a free-standing (011) film of 8 cation layers cut from monoclinic (P21/c) HfO2, 1×2 cell, bare | r²SCAN+rVV10 (remark: this method missed its lab check) | interlayer relaxation between cation layers 1 and 2 relative to the bulk (numbered from the surface, averaged over both faces): -17.7 % | interlayer relaxation between cation layers 2 and 3 relative to the bulk (numbered from the surface, averaged over both faces): 6.2 % | interlayer relaxation between cation layers 3 and 4 relative to the bulk (numbered from the surface, averaged over both faces): -3.4 % | interlayer relaxation between cation layers 4 and 5 relative to the bulk (numbered from the surface, averaged over both faces): 1.7 %
free-standing (111) slab of monoclinic (P21/c) ZrO2 with 5 cation layers, double-sided H2O adsorption, 5 per side per 49 Å² cell | r²SCAN+rVV10 (remark: not checked against measurements) | interlayer relaxation between cation layers 1 and 2 relative to the bulk (numbered from the surface, averaged over both faces): 0.1 % | interlayer relaxation between cation layers 2 and 3 relative to the bulk (numbered from the surface, averaged over both faces): 0.2 %
a free-standing (001) film of 10 cation layers cut from rutile (P42/mnm) TiO2, 2×2 cell, with 4 × (O replaced by NH) on each face per 84 Å² cell | r²SCAN+rVV10 (remark: not checked against measurements) | interlayer relaxation between cation layers 1 and 2 relative to the bulk (numbered from the surface, averaged over both faces): -22.0 % | interlayer relaxation between cation layers 2 and 3 relative to the bulk (numbered from the surface, averaged over both faces): 11.4 % | interlayer relaxation between cation layers 3 and 4 relative to the bulk (numbered from the surface, averaged over both faces): -6.6 % | interlayer relaxation between cation layers 4 and 5 relative to the bulk (numbered from the surface, averaged over both faces): 7.0 % | interlayer relaxation between cation layers 5 and 6 relative to the bulk (numbered from the surface, averaged over both faces): -5.1 %
freestanding Hf0.5Zr0.5O2 membrane with (100) faces and 6 cation layers, derived from the centrosymmetric Pbcn polymorph, clean film at a biaxial strain of +1.5%, Hf planes alternating with Zr planes, indexed to a 4.9 × 5.7 × 5.2 Å bulk cell | r²SCAN+rVV10 (remark: this method missed its lab check) | interlayer relaxation between cation layers 1 and 2 relative to the bulk (numbered from the surface, averaged over both faces): -0.6 % | interlayer relaxation between cation layers 2 and 3 relative to the bulk (numbered from the surface, averaged over both faces): 0.0 % | interlayer relaxation between cation layers 3 and 4 relative to the bulk (numbered from the surface, averaged over both faces): -0.1 %
isolated Al2O3(-201) slab of 2 cation layers built from the θ phase (C2/m), 11.8 x 2.9 x 5.6 Å reference cell for hkl, uncovered surfaces | r²SCAN+rVV10 (remark: this method missed its lab check; the film left that phase as it relaxed, and what it became depends on the search) | interlayer relaxation between cation layers 1 and 2 relative to the bulk (numbered from the surface with the higher vacuum level): -17.3 %
free-standing rutile (P42/mnm) SnO2(100) slab with 6 cation layers, after in-plane lattice relaxation, areas referred to the as-cut slab, bare surfaces | r²SCAN+rVV10 (remark: this method missed its lab check) | interlayer relaxation between cation layers 1 and 2 relative to the bulk (numbered from the surface, averaged over both faces): 1.1 % | interlayer relaxation between cation layers 2 and 3 relative to the bulk (numbered from the surface, averaged over both faces): 0.3 % | interlayer relaxation between cation layers 3 and 4 relative to the bulk (numbered from the surface, averaged over both faces): 0.3 %
C2/m β-Ga2O3 as a free-standing (-201) film of 2 cation layers, 12.2 x 3.0 x 5.8 Å reference cell for hkl, uncovered surfaces | r²SCAN+rVV10 (remark: this method missed its lab check; the film left that phase as it relaxed, and what it became depends on the search) | interlayer relaxation between cation layers 1 and 2 relative to the bulk (numbered from the surface with the higher vacuum level): 7.3 %
(100)-cut slab of B1-MgO (Fm-3m) with 8 cationic layers and vacuum on both sides, biaxially strained by +2%, no adsorbates | r²SCAN+rVV10 (remark: this method missed its lab check) | interlayer relaxation between cation layers 1 and 2 relative to the bulk (numbered from the surface, averaged over both faces): -1.1 % | interlayer relaxation between cation layers 2 and 3 relative to the bulk (numbered from the surface, averaged over both faces): 0.3 % | interlayer relaxation between cation layers 3 and 4 relative to the bulk (numbered from the surface, averaged over both faces): 0.0 % | interlayer relaxation between cation layers 4 and 5 relative to the bulk (numbered from the surface, averaged over both faces): 0.1 %
free-standing rutile (P42/mnm) GeO2(110) slab with 4 cation layers, biaxially strained by -2%, no adsorbates | r²SCAN+rVV10 (remark: this method missed its lab check) | interlayer relaxation between cation layers 1 and 2 relative to the bulk (numbered from the surface, averaged over both faces): 0.5 % | interlayer relaxation between cation layers 2 and 3 relative to the bulk (numbered from the surface, averaged over both faces): 1.2 %